{"formula": "F-43m ThNiSn(110)/I-42d CuInS2(110) heterostructure", "xc": "r2SCAN+rVV10 with HSE06 band edges", "valence band discontinuity ΔE_v (positive if higher in ThNiSn) [eV]": 1.08, "conduction band discontinuity ΔE_c (positive if higher in ThNiSn) [eV]": 0.126}
{"formula": "P4/nmm LaOCl(001)/Pm-3m SrTiO3(100) heterostructure", "xc": "r2SCAN+rVV10 with HSE06 band edges", "valence band discontinuity ΔE_v (positive if higher in LaOCl) [eV]": -1.51, "conduction band discontinuity ΔE_c (positive if higher in LaOCl) [eV]": 0.757}